compound & space group & system & theory & remark & result & experiment \\
\hline
orthorhombic CaZrSi2 & #38 & +2% (001) biaxial strain & r2SCAN & - & density of states at the Fermi energy 0.461 states/eV per atom; Fermi-surface average of vF 4.316 10⁵ m/s; E_strain 10.95 meV per atom; avg. in-plane stress (+ = tension) 4.217 GPa & - \\
hexagonal CoBN2 & #187 & - & rVV10 & - & density of states at the Fermi energy 0.388 states/eV per atom; Fermi-surface average of vF 5.619 10⁵ m/s & - \\
tetragonal AgIn2N & #123 & fixed AgLi2N cell & MS2 & - & density of states at the Fermi energy 0.403 states/eV per atom; Fermi-surface average of vF 6.232 10⁵ m/s & - \\
orthorhombic ordered Nb0.5Ta0.5 & #65 & - & PBE & - & density of states at the Fermi energy 1.418 states/eV per atom; Fermi-surface average of vF 5.384 10⁵ m/s; modulus of rigidity (Hill average) 49.38 GPa; VRH-averaged elastic modulus E 135.8 GPa; polycrystalline Poisson's ratio ν (Hill average) 0.375; isotropic aggregate VP 4.454 km s⁻¹ & - \\
tetragonal Ru3Rh2Al5 & #123 & +2% equibiaxial strain in (100), other strain components zero & vdW-DF-cx & doubtful: the k-mesh, or the interpolation on it, may be too coarse & density of states at the Fermi energy 0.583 states/eV per atom & - \\
orthorhombic CuZnAlAs2 & #47 & - & PBE & - & density of states at the Fermi energy 0.452 states/eV per atom & - \\
cubic PbRuO3 & #221 & at 10 GPa & PBE & - & density of states at the Fermi energy 0.564 states/eV per atom; spin polarization around the Fermi energy -7.12 %; largest local magnetic moment (spin contribution) 0.928 μ_B & - \\
CrB-type NiB & - & - & PBE & - & density of states at the Fermi energy 0.279 states/eV per atom; Fermi-surface average of vF 4.688 10⁵ m/s & - \\
cubic Al & #225 & - & PBEsol & - & density of states at the Fermi energy 0.397 states/eV per atom; Fermi-surface average of vF 15.09 10⁵ m/s; modulus of rigidity (Hill average) 40.16 GPa; VRH-averaged elastic modulus E 105.0 GPa; single-crystal elastic constant C11 137.1 GPa; single-crystal elastic constant C12 67.69 GPa & shear modulus 25 GPa, Young's modulus 70 GPa (bulk), C11 107.3 GPa (fcc, single crystal), C12 61.3 GPa (fcc) \\
PtNiCu2 & C2/m & at 1.5 GPa & WC & - & density of states at the Fermi energy 0.587 states/eV per atom; Fermi-surface average of vF 4.595 10⁵ m/s & - \\
B1-MoN & Fm-3m & - & PBEsol & - & density of states at the Fermi energy 0.835 states/eV per atom; Fermi-surface average of vF 6.200 10⁵ m/s & - \\
orthorhombic ordered TiGa0.25Al0.75 & #47 & - & LDA & - & density of states at the Fermi energy 0.894 states/eV per atom & - \\
cubic ordered Si0.5Ge0.5 & #225 & fixed SiSn cell & PBE & - & density of states at the Fermi energy 0.578 states/eV per atom & - \\
hexagonal Mn3Co3AsSbP & #174 & at 5 GPa & PBE & - & density of states at the Fermi energy 0.534 states/eV per atom; spin polarization around the Fermi energy -62.44 %; largest local magnetic moment (spin contribution) 2.821 μ_B & - \\
NiPdSi2 & P21 & at 4 GPa & PBEsol & - & density of states at the Fermi energy 0.252 states/eV per atom & - \\
trigonal GaB3As4 & #156 & - & PBEsol & - & density of states at the Fermi energy 0.117 states/eV per atom; modulus of rigidity (Hill average) 77.93 GPa; VRH-averaged elastic modulus E 189.8 GPa; single-crystal elastic constant C11 210.1 GPa; single-crystal elastic constant C12 72.66 GPa; single-crystal elastic constant C13 37.83 GPa & - \\